Simulation summary

r²SCAN run on lithium hexafluoroaurate (LiAuF6) in R-3 finished: elastic constant (C11) = 43.2 GPa, elastic constant (C12) = 6.3 GPa, elastic constant (C13) = 21.3 GPa, elastic constant (C33) = 58.9 GPa, elastic constant (C44) = 24.7 GPa, elastic constant (C14) = -7.8 GPa
r2SCAN+rVV10 run on InGe2Te3 in Immm finished: elastic constant (C44) = 11.6 GPa, elastic constant (C55) = 55.8 GPa, elastic constant (C66) = 20.2 GPa
r²SCAN run on BaGeRh2Sn in I4mm finished: elastic constant (C11) = 135 GPa, elastic constant (C12) = 63.3 GPa, elastic constant (C13) = 46.3 GPa, elastic constant (C33) = 57.0 GPa, elastic constant (C44) = 45.0 GPa, elastic constant (C66) = 59.6 GPa
r²SCAN run on PdTeSe in Pmn21 finished: elastic constant (C11) = 111 GPa, elastic constant (C12) = 63.3 GPa, elastic constant (C13) = 68.6 GPa, elastic constant (C22) = 118 GPa, elastic constant (C23) = 74.4 GPa, elastic constant (C33) = 73.5 GPa
r2SCAN+rVV10 run on BiIn2Se4 in I4/m finished: elastic constant (C16) = -6.4 GPa
r²SCAN run on Ga3Ge2La3Ru in P-62m finished: elastic constant (C11) = 99.1 GPa, elastic constant (C12) = 49.6 GPa, elastic constant (C13) = 56.3 GPa, elastic constant (C33) = 166 GPa, elastic constant (C44) = 64.6 GPa
r2SCAN+rVV10 run on Y4Sb3P in Cmmm finished: elastic constant (C44) = 32.5 GPa, elastic constant (C55) = 74.2 GPa, elastic constant (C66) = 32.0 GPa
r²SCAN run on PdAu6Al in Amm2 finished: elastic constant (C44) = 10.9 GPa, elastic constant (C55) = 39.8 GPa, elastic constant (C66) = 53.7 GPa
r²SCAN run on PtZnZr2 in Amm2 finished: elastic constant (C11) = 221 GPa, elastic constant (C12) = 129 GPa, elastic constant (C13) = 101 GPa, elastic constant (C22) = 163 GPa, elastic constant (C23) = 101 GPa, elastic constant (C33) = 246 GPa
r2SCAN+U run on F3OW in P212121 finished: elastic constant (C11) = 40.2 GPa, elastic constant (C12) = 28.0 GPa, elastic constant (C13) = 18.5 GPa, elastic constant (C22) = 92.4 GPa, elastic constant (C23) = 32.2 GPa, elastic constant (C33) = 74.9 GPa
r2SCAN+U run on AgO10V4 in P1 finished: elastic constant (C11) = 171 GPa, elastic constant (C12) = 106 GPa, elastic constant (C13) = 43.4 GPa, elastic constant (C22) = 248 GPa, elastic constant (C23) = 49.8 GPa, elastic constant (C33) = 69.0 GPa
r²SCAN run on Ni2Sc3Zr2 in C2/m finished: elastic constant (C11) = 136 GPa, elastic constant (C12) = 70.0 GPa, elastic constant (C13) = 64.0 GPa, elastic constant (C22) = 136 GPa, elastic constant (C23) = 48.1 GPa, elastic constant (C33) = 141 GPa
r²SCAN run on Ru2V3 in P4/mmm finished: elastic constant (C11) = 389 GPa, elastic constant (C12) = 181 GPa, elastic constant (C13) = 171 GPa, elastic constant (C33) = 394 GPa, elastic constant (C44) = 89.6 GPa, elastic constant (C66) = 95.8 GPa
r²SCAN run on NiPd7Pt4 in P-3m1 finished: elastic constant (C11) = 329 GPa, elastic constant (C12) = 165 GPa, elastic constant (C13) = 148 GPa, elastic constant (C33) = 311 GPa, elastic constant (C44) = 45.1 GPa, elastic constant (C14) = -19.1 GPa
r²SCAN run on YCu6Ge2 in P4/mmm finished: elastic constant (C11) = 210 GPa, elastic constant (C12) = 44.1 GPa, elastic constant (C13) = 108 GPa, elastic constant (C33) = 174 GPa, elastic constant (C44) = 65.7 GPa, elastic constant (C66) = 29.4 GPa
r²SCAN run on BaFeNd2S5 in I4/mcm finished: elastic constant (C11) = 111 GPa, elastic constant (C12) = 47.8 GPa, elastic constant (C13) = 41.4 GPa, elastic constant (C33) = 117 GPa, elastic constant (C44) = 39.0 GPa, elastic constant (C66) = 43.0 GPa
r²SCAN run on CFeGe2MnSc2 in Cm finished: elastic constant (C11) = 187 GPa, elastic constant (C12) = 69.8 GPa, elastic constant (C13) = 51.6 GPa, elastic constant (C22) = 187 GPa, elastic constant (C23) = 99.8 GPa, elastic constant (C33) = 192 GPa
r²SCAN run on Ca2Ge4Pt3Rh in P-4m2 finished: elastic constant (C11) = 168 GPa, elastic constant (C12) = 90.3 GPa, elastic constant (C13) = 108 GPa, elastic constant (C33) = 188 GPa, elastic constant (C44) = 50.9 GPa, elastic constant (C66) = 49.7 GPa
r²SCAN run on GaMgO4Sc in Imma finished: elastic constant (C11) = 306 GPa, elastic constant (C12) = 94.8 GPa, elastic constant (C13) = 133 GPa, elastic constant (C22) = 333 GPa, elastic constant (C23) = 129 GPa, elastic constant (C33) = 273 GPa
r²SCAN run on BaNi8P4 in I4/m finished: elastic constant (C16) = 14.9 GPa
r²SCAN run on AlAu2LaSi in P4/nmm finished: elastic constant (C11) = 186 GPa, elastic constant (C12) = 55.6 GPa, elastic constant (C13) = 92.8 GPa, elastic constant (C33) = 151 GPa, elastic constant (C44) = 66.3 GPa, elastic constant (C66) = 45.5 GPa
r2SCAN+rVV10 run on C6H10O6 in C2 finished: elastic constant (C46) = 0.1 GPa
r²SCAN run on Rh5Ti3 in Cmmm finished: elastic constant (C44) = 128 GPa, elastic constant (C55) = 98.6 GPa, elastic constant (C66) = 117 GPa
r2SCAN+rVV10 run on C16H10O10Zn2 in P-1 finished: elastic constant (C11) = 57.8 GPa, elastic constant (C12) = 24.3 GPa, elastic constant (C13) = 30.0 GPa, elastic constant (C22) = 47.2 GPa, elastic constant (C23) = 15.0 GPa, elastic constant (C33) = 45.8 GPa